First-principles data

| Crystal | Symmetry | Theory | Remark | Result |
|---|---|---|---|---|
| Al2NbCu | P4/mmm | PET-OMat-S (machine-learned potential) | - | shear modulus (Hill average) 84.05 GPa; Young's modulus (Hill average) 208.5 GPa; elastic constant C11 232.1 GPa; elastic constant C12 89.84 GPa; elastic constant C13 84.54 GPa; elastic constant C33 222.6 GPa |
| W2MoZr3Si3 | Amm2 | PET-OMat-S (machine-learned potential) | - | shear modulus (Hill average) 93.25 GPa; Young's modulus (Hill average) 238.2 GPa; Poisson's ratio (Hill average) 0.277; longitudinal speed of sound in a polycrystal 5.810 km/s; transverse speed of sound in a polycrystal 3.225 km/s; elastic Debye temperature 416.7 K |
| Al2In3N2P3 | R3m | DFT (PBEsol) | - | shear modulus (Hill average) 39.64 GPa; Young's modulus (Hill average) 104.0 GPa; elastic constant C11 150.4 GPa; elastic constant C12 63.36 GPa; elastic constant C13 56.41 GPa; elastic constant C33 180.2 GPa |
| Cd6S2SeTe3 | P3m1 | Stillinger-Weber (force field) | - | shear modulus (Hill average) 25.44 GPa; Young's modulus (Hill average) 64.93 GPa; elastic constant C11 81.98 GPa; elastic constant C12 30.92 GPa; elastic constant C13 29.56 GPa; elastic constant C33 91.68 GPa |
| AlGa3N2P2 | Cmm2 | DFT (PBEsol) | - | shear modulus (Hill average) 64.74 GPa; Young's modulus (Hill average) 164.5 GPa; Poisson's ratio (Hill average) 0.271; Vickers hardness (empirical estimate) 9.776 GPa; longitudinal speed of sound in a polycrystal 6.807 km/s; transverse speed of sound in a polycrystal 3.817 km/s |
| In3Ga2AsBi4 | Imm2 | PET-MAD-S 1.6 (machine-learned potential) | - | shear modulus (Hill average) 21.71 GPa; Young's modulus (Hill average) 55.28 GPa; Poisson's ratio (Hill average) 0.273; longitudinal speed of sound in a polycrystal 3.182 km/s; transverse speed of sound in a polycrystal 1.778 km/s; elastic Debye temperature 182.4 K |
| HfZr4Au | P4/mmm | PET-OMAD-S (machine-learned potential) | - | shear modulus (Hill average) 22.20 GPa; Young's modulus (Hill average) 61.90 GPa; elastic constant C11 130.8 GPa; elastic constant C12 63.64 GPa; elastic constant C13 96.33 GPa; elastic constant C33 106.6 GPa |
| RhKSe2 | P-3m1 | MACE-MPA-0 (machine-learned potential) | - | shear modulus (Hill average) 21.80 GPa; Young's modulus (Hill average) 56.66 GPa; elastic constant C11 92.38 GPa; elastic constant C12 36.42 GPa; elastic constant C13 25.74 GPa; elastic constant C33 69.94 GPa |
| Cu4CaP2 | R-3m | PET-OMAD-S (machine-learned potential) | - | shear modulus (Hill average) 29.71 GPa; Young's modulus (Hill average) 80.92 GPa; elastic constant C11 191.9 GPa; elastic constant C12 91.88 GPa; elastic constant C13 46.17 GPa; elastic constant C33 146.9 GPa |
| Y2MnCo2 | Immm | r2SCAN meta-GGA | doubtful | shear modulus (Hill average) 24.45 GPa; Young's modulus (Hill average) 66.21 GPa; Poisson's ratio (Hill average) 0.354; longitudinal speed of sound in a polycrystal 4.180 km/s; transverse speed of sound in a polycrystal 1.987 km/s; elastic Debye temperature 250.3 K |
| Zn2PtHf3 | P-3m1 | PET-OMat-S (machine-learned potential) | - | shear modulus (Hill average) 26.46 GPa; Young's modulus (Hill average) 74.37 GPa; elastic constant C11 187.1 GPa; elastic constant C12 115.6 GPa; elastic constant C13 91.08 GPa; elastic constant C33 209.8 GPa |
| Sn6S2Se3Te | C2/m | DFT (PBEsol) | - | shear modulus (Hill average) 28.09 GPa; Young's modulus (Hill average) 71.89 GPa; Poisson's ratio (Hill average) 0.280; longitudinal speed of sound in a polycrystal 3.900 km/s; transverse speed of sound in a polycrystal 2.157 km/s; elastic Debye temperature 241.1 K |
| Ga4PAs2Sb | P-42m | DFT (PBEsol) | - | shear modulus (Hill average) 40.90 GPa; Young's modulus (Hill average) 102.0 GPa; elastic constant C11 106.0 GPa; elastic constant C12 47.49 GPa; elastic constant C13 47.64 GPa; elastic constant C33 105.6 GPa |
| Sn2Mn2InLi | Imma | MACE-MPA-0 (machine-learned potential) | - | shear modulus (Hill average) 14.11 GPa; Young's modulus (Hill average) 37.96 GPa; highest zone-centre vibration of the computed cell 314.1 cm⁻¹; Poisson's ratio (Hill average) 0.345; longitudinal speed of sound in a polycrystal 3.086 km/s; transverse speed of sound in a polycrystal 1.500 km/s |
| Pb4SSe2Te | P4/mmm | DFT (PBEsol) | - | shear modulus (Hill average) 28.14 GPa; Young's modulus (Hill average) 71.46 GPa; elastic constant C11 88.46 GPa; elastic constant C12 57.29 GPa; elastic constant C13 10.58 GPa; elastic constant C33 132.0 GPa |
| SnRb2Cl2Br4 | C2/m | PET-MAD-S 1.6+D3(BJ) (machine-learned potential) | - | shear modulus (Hill average) 7.54 GPa; Young's modulus (Hill average) 19.61 GPa; Poisson's ratio (Hill average) 0.300; longitudinal speed of sound in a polycrystal 2.575 km/s; transverse speed of sound in a polycrystal 1.376 km/s; elastic Debye temperature 144.9 K |
| CuNb | Pmmn | PET-MAD-S 1.6 (machine-learned potential) | doubtful: it relaxed to a cell whose proportions differ from the given one's by over 8% | shear modulus (Hill average) 40.10 GPa; Young's modulus (Hill average) 110.8 GPa; Poisson's ratio (Hill average) 0.381; longitudinal speed of sound in a polycrystal 4.943 km/s; transverse speed of sound in a polycrystal 2.166 km/s; elastic Debye temperature 293.9 K |
| Pb6SiO8 | F-43m | DFT-LDA | - | shear modulus (Hill average) 23.09 GPa; Young's modulus (Hill average) 58.98 GPa; elastic constant C11 64.04 GPa; elastic constant C12 34.20 GPa; elastic constant C44 30.94 GPa |
| MnZn5 | Cmmm | PET-OMat-S (machine-learned potential) | - | shear modulus (Hill average) 32.06 GPa; Young's modulus (Hill average) 85.08 GPa; Poisson's ratio (Hill average) 0.327; longitudinal speed of sound in a polycrystal 4.104 km/s; transverse speed of sound in a polycrystal 2.081 km/s; elastic Debye temperature 286.3 K |
| Al3Mn2Hf2 | P6/mmm | PET-OMat-S (machine-learned potential) | not the ground state | shear modulus (Hill average) 61.74 GPa; Young's modulus (Hill average) 151.8 GPa; elastic constant C11 174.3 GPa; elastic constant C12 80.39 GPa; elastic constant C13 36.95 GPa; elastic constant C33 186.2 GPa |
| SnHgAg2S2Te2 | Fmm2 | DFT (PBEsol) | - | shear modulus (Hill average) 12.09 GPa; Young's modulus (Hill average) 33.58 GPa; highest zone-centre vibration of the computed cell 284.7 cm⁻¹; Poisson's ratio (Hill average) 0.389; longitudinal speed of sound in a polycrystal 3.246 km/s; transverse speed of sound in a polycrystal 1.385 km/s |
| BiInVF6 | P3 | DFT (PBEsol) | - | shear modulus (Hill average) 8.37 GPa; Young's modulus (Hill average) 21.41 GPa; elastic constant C11 52.09 GPa; elastic constant C12 33.94 GPa; elastic constant C13 8.10 GPa; elastic constant C33 8.68 GPa |
| Ga5N2P3 | R3m | DFT (PBEsol) | - | shear modulus (Hill average) 55.56 GPa; Young's modulus (Hill average) 141.4 GPa; elastic constant C11 175.1 GPa; elastic constant C12 66.28 GPa; elastic constant C13 56.53 GPa; elastic constant C33 229.0 GPa |
| TiZnO3 | Cmc2_1 | rigid-ion Morse (force field) | doubtful: it relaxed to a cell whose proportions differ from the given one's by over 8% | shear modulus (Hill average) 86.04 GPa; Young's modulus (Hill average) 222.7 GPa; Poisson's ratio (Hill average) 0.294; longitudinal speed of sound in a polycrystal 7.528 km/s; transverse speed of sound in a polycrystal 4.067 km/s; elastic Debye temperature 621.2 K |